Simulation summary

## bare GaAs(110), C atom (bonded to 3 H and C; 2.9 Å above the adsorbate-free surface's top heavy atom; one of 2 alike) of intact adsorbed AlEt3, coverage 0.74 per nm²
r2SCAN on r2SCAN+rVV10 geometries results
remark: partly dissociated, with a bond stretched by over 18%
Bader effective charge of carbon in the ground state: 0.09 e
Bader charge of C with the core hole (hole charge included): -1.06 e
Bader electrons gained by the adsorbate upon core-hole creation (overestimates the charge transfer): 0.14
difference between the highest and lowest initial-state C 1s shifts of like atoms: 0.11 eV

## adsorbate-free Mo (110) facet, C atom (in C5H5; bonded to H and 2 C, and to Mo of the surface) of the adsorbed product of the step CoCp2 → Co(C5H5)* + C5H5*, surface coverage 0.89 nm⁻²
r2SCAN on r2SCAN+rVV10 geometries results
remark: the product may have lower forms
Bader effective charge of carbon in the ground state: -0.19 e
Bader charge of C with the core hole (hole charge included): -1.27 e
Bader electrons gained by the adsorbate upon core-hole creation (overestimates the charge transfer): 0.88

## bare anatase TiO2(101), C atom (in C4F6; bonded to F and 2 C; one of 2 alike) of reacted hexafluorobutadiene (rearranged), coverage 0.86 per nm²
r2SCAN on r2SCAN+rVV10 geometries results
remark: other products may be lower
Bader effective charge of carbon in the ground state: 0.69 e
Bader charge of C with the core hole (hole charge included): -0.37 e
Bader electrons gained by the adsorbate upon core-hole creation (overestimates the charge transfer): 0.08

## hexagonal tantalum mononitride (P-6m2), decohesion at a (10-10) layer of carbon atoms substituting for nitrogen, WC-type, C areal density 2.95 nm⁻² = 1 per 4 primitive cells of the cleavage plane, neutral cell, 1.70 Å interlayer cut, one side N-terminated and the other Ta-terminated, C ending up on the relaxed Ta side
r2SCAN results
remark: r2SCAN probably overstates the clean faces' magnetism
Bader charge on C: -1.76 e
d_min(C-Ta): 2.09 Å
C height above the topmost host atom: -0.13 Å

## excess carbon atom in a-Ta₃₆Si₁₄N₅₀, in one cell, at the most stable site, with nearby atoms Si 1.84, Ta 2.16, Ta 2.19, Ta 2.19, Ta 2.25 Å away
r2SCAN results
remark: a most stable site has a host atom moved to another place, and a lower one may have been missed; a learned potential made the glass
C Bader charge: -2.09 e
rough estimate of the partial volume of carbon: 2.9 Å3
max. host atom displacement (N moves most): 3.43 Å

## (0001) surface of AlN with three fluorine atoms for every four outermost aluminum atoms, C atom (bonded to 3 H and N; C-N 1.52 Å) of intact adsorbed SiMe3(NMe2), surface coverage 1.00 nm⁻²
r2SCAN on r2SCAN+rVV10 geometries results
remark: the slab has an unscreened polarization field; a bond of the surface opens
Bader effective charge of carbon in the ground state: 0.17 e
Bader charge of C with the core hole (hole charge included): -0.83 e
Bader electrons gained by the adsorbate upon core-hole creation (overestimates the charge transfer): 0.12

## bare CoSi2(111), ending in a Si-Co-Si trilayer, C atom (bonded to H and 2 C; one of 3 alike) of intact adsorbed NiCp2, coverage 0.91 per nm²
r2SCAN on r2SCAN+rVV10 geometries results
remark: partly dissociated, with a bond stretched by over 18%
Bader effective charge of carbon in the ground state: -0.04 e
Bader charge of C with the core hole (hole charge included): -1.23 e
Bader electrons gained by the adsorbate upon core-hole creation (overestimates the charge transfer): 0.86
difference between the highest and lowest initial-state C 1s shifts of like atoms: 0.41 eV

## bare Pd(111), C atom (bonded to H and 2 C, and to Pd of the surface) of intact adsorbed acetylacetone (enol), coverage 0.95 per nm²
r2SCAN on r2SCAN+rVV10 geometries results
Bader effective charge of carbon in the ground state: -0.09 e
Bader charge of C with the core hole (hole charge included): -1.17 e
Bader electrons gained by the adsorbate upon core-hole creation (overestimates the charge transfer): 0.78

## bare Cu2O(111), C atom (bonded to O and Mo, and to Cu of the surface) of intact adsorbed Mo(CO)6, coverage 0.81 per nm²
r2SCAN on r2SCAN+rVV10 geometries results
remark: another termination may be more stable; the surface is metastable, as it has a lower form; partly dissociated, with a bond stretched by over 18%; includes a rearrangement of the slab; a bond of the surface opens
Bader effective charge of carbon in the ground state: 0.76 e

## OH-terminated m-ZrO₂(001) (7.5 bridging OH nm⁻²), C atom (in CH3AlCl; bonded to 3 H and Al) of the adsorbed product of the step O-H* + AlMe2Cl → O-AlMeCl* + CH4, surface coverage 0.93 nm⁻²
r2SCAN on r2SCAN+rVV10 geometries results
remark: the product may have lower forms
Bader effective charge of carbon in the ground state: -0.72 e
Bader charge of C with the core hole (hole charge included): -1.35 e
Bader electrons gained by the adsorbate upon core-hole creation (overestimates the charge transfer): 0.13

## 4H-silicon carbide, H interstitial complexed with O incorporated on the C sublattice, 4H polytype, charge -1, on the C site with 4 Si at 1.89 Å, atom: C with 4 Si at 1.84 to 1.89 Å, 2.3 Å from the defect
r2SCAN results
ground-state partial charge on carbon from Bader analysis: -2.73 e
change in C Bader charge relative to the perfect crystal: 0.00 e

## (2×1)-reconstructed Si(100) surface with each dimer atom capped by one Cl, C atom (in C6H18AlN3; bonded to 3 H and N; C-N 1.49 Å; one of 2 alike) of reacted Al(NMe2)3 (turned into C6H18AlClN3 (with Cl from the slab, on Si)), surface coverage 0.85 nm⁻²
r2SCAN on r2SCAN+rVV10 geometries results
remark: other products may be lower
Bader effective charge of carbon in the ground state: 0.25 e
Bader charge of C with the core hole (hole charge included): -0.84 e
Bader electrons gained by the adsorbate upon core-hole creation (overestimates the charge transfer): 0.16

## hydroxylated monoclinic HfO2(001), with 7.6 bridging OH per nm², C atom (in C11H24N3Zr; bonded to H and 2 C; one of 4 alike) of reacted ZrCp(NMe2)3 (turned into C11H24N3Zr (with H from the slab, on Hf and O)), coverage 0.95 per nm²
r2SCAN on r2SCAN+rVV10 geometries results
remark: other products may be lower
Bader effective charge of carbon in the ground state: -0.11 e
Bader charge of C with the core hole (hole charge included): -1.24 e
Bader electrons gained by the adsorbate upon core-hole creation (overestimates the charge transfer): 0.14
difference between the highest and lowest initial-state C 1s shifts of like atoms: 0.20 eV

## clean TiN(100) slab, C atom (in C4H12NSi; bonded to 3 H and C; one of 2 alike) of the adsorbed product of the step SiH2(NEt2)2 → SiH2(NEt2)* + NEt2*, surface coverage 0.86 nm⁻²
r2SCAN on r2SCAN+rVV10 geometries results
remark: the program warned about the relaxation's electronic state; the product may have lower forms
Bader effective charge of carbon in the ground state: -0.02 e

## amorphous SiO₂ bearing 4.1 OH groups per square nanometer, C atom (in C2H5OSi; bonded to 2 H, O and C) of the adsorbed product of the step O-H* + (O)2Si(OEt)2* → (O)3Si(OEt)* + EtOH (earlier: Si(OEt)4 binds at O-H and loses OEt as EtOH, then the grafted group loses OEt as EtOH to another O-H), surface coverage 0.69 nm⁻²
r2SCAN on r2SCAN+rVV10 geometries results
remark: one small patch, and a learned potential made the glass; the surface is metastable, as it has a lower form; the product may have lower forms
Bader effective charge of carbon in the ground state: 0.58 e
Bader charge of C with the core hole (hole charge included): -0.55 e
Bader electrons gained by the adsorbate upon core-hole creation (overestimates the charge transfer): 0.10

## clean C54-TiSi₂(001), C atom (in C3CoO3; bonded to O and Co, and to Ti of the surface; one of 2 alike) of reacted Co(CO)3(NO) (split into C3CoO3 (on Si and Ti), N (on Si and Ti) and O (on Si and Ti)), surface coverage 0.64 nm⁻²
r2SCAN on r2SCAN+rVV10 geometries results
remark: the thin slab distorts; the surface is metastable, as it has a lower form; other products may be lower
Bader effective charge of carbon in the ground state: 0.84 e
Bader charge of C with the core hole (hole charge included): 0.18 e
Bader electrons gained by the adsorbate upon core-hole creation (overestimates the charge transfer): 0.93
difference between the highest and lowest initial-state C 1s shifts of like atoms: 0.15 eV

## hydroxylated hexagonal La₂O₃(0001) with a surface OH concentration of 10.0 × 10¹⁴ cm⁻², C atom (in C4H10AlO; bonded to 3 H and C; one of 2 alike) of the adsorbed product of the step O-H* + AlMe2(OiPr) → O-AlMe(OiPr)* + CH4, surface coverage 0.83 nm⁻²
r2SCAN on r2SCAN+rVV10 geometries results
remark: one of several forms of this termination; the surface is metastable, as it has a lower form; the product may have lower forms; a little less sure, as it converged slowly
Bader charge of C with the core hole (hole charge included): -1.10 e
Bader electrons gained by the adsorbate upon core-hole creation (overestimates the charge transfer): 0.08

## bare NiSi(010), in the setting Pnma, whose b is the shortest axis, C atom (bonded to 3 H and Al, and to Ni of the surface) of intact adsorbed AlMe2(OiPr), coverage 0.44 per nm²
r2SCAN on r2SCAN+rVV10 geometries results
remark: the thin slab distorts; the surface is metastable, as it has a lower form; at best metastable, as a reacted form is lower
Bader effective charge of carbon in the ground state: -0.75 e
Bader charge of C with the core hole (hole charge included): -1.39 e
Bader electrons gained by the adsorbate upon core-hole creation (overestimates the charge transfer): 0.41

## β-Si₃N₄(0001) termination carrying 6.0 NH₂ + 6.0 NH per nm², C atom (in a molecule with no bond to the surface; bonded to H, 2 C and Zr; one of 5 alike) of intact adsorbed ZrCp(NMe2)3, surface coverage 0.67 nm⁻²
r2SCAN on r2SCAN+rVV10 geometries results
Bader effective charge of carbon in the ground state: -0.14 e
Bader charge of C with the core hole (hole charge included): -1.28 e
Bader electrons gained by the adsorbate upon core-hole creation (overestimates the charge transfer): 0.05
difference between the highest and lowest initial-state C 1s shifts of like atoms: 0.06 eV

## adsorbate-free Rh (111) facet, C atom (bonded to 3 C and Ru) of intact adsorbed Ru(EtCp)2, surface coverage 1.01 nm⁻²
r2SCAN on r2SCAN+rVV10 geometries results
remark: partly dissociated, with a bond stretched by over 18%
Bader effective charge of carbon in the ground state: -0.07 e

## Pt(111), with a quarter layer of O in fcc hollows (2×2), C atom (in C2H3O; bonded to 3 H and C) of reacted acetic acid (split into C2H3O (on O and Pt) and OH (on Pt)), coverage 0.94 per nm²
r2SCAN on r2SCAN+rVV10 geometries results
remark: other products may be lower
Bader effective charge of carbon in the ground state: -0.01 e
Bader charge of C with the core hole (hole charge included): -1.09 e
Bader electrons gained by the adsorbate upon core-hole creation (overestimates the charge transfer): 0.51

## Ru(0001) with one fcc-bound H atom per top-layer Ru atom, C atom (in a molecule with no bond to the surface; bonded to 2 H, C and Al; one of 3 alike) of intact adsorbed AlEt3, surface coverage 0.99 nm⁻²
r2SCAN on r2SCAN+rVV10 geometries results
Bader effective charge of carbon in the ground state: -0.64 e
Bader charge of C with the core hole (hole charge included): -1.31 e
Bader electrons gained by the adsorbate upon core-hole creation (overestimates the charge transfer): 0.23

## clean surface of Al₂O₃ in the amorphous phase, C atom (in C2H5; bonded to 2 H and C, and to Al of the surface) of reacted ZnEt2 (split into C2H5Zn (on O) and C2H5 (on Al)), surface coverage 0.90 nm⁻²
r2SCAN on r2SCAN+rVV10 geometries results
remark: one small patch, and a learned potential made the glass; other products may be lower
Bader effective charge of carbon in the ground state: -0.57 e
Bader charge of C with the core hole (hole charge included): -1.32 e
Bader electrons gained by the adsorbate upon core-hole creation (overestimates the charge transfer): 0.18

## hydroxylated bixbyite In2O3(111), with 3.4 bridging OH per nm², C atom (in C8H24N4Ta; bonded to 3 H and N; one of 8 alike) of the adsorbed product of the step O-H* + Ta(NMe2)5 → O-Ta(NMe2)4* + HNMe2, coverage 0.56 per nm²
r2SCAN on r2SCAN+rVV10 geometries results
remark: the product may have lower forms
Bader effective charge of carbon in the ground state: 0.37 e
Bader charge of C with the core hole (hole charge included): -0.75 e
Bader electrons gained by the adsorbate upon core-hole creation (overestimates the charge transfer): 0.14
difference between the highest and lowest initial-state C 1s shifts of like atoms: 0.87 eV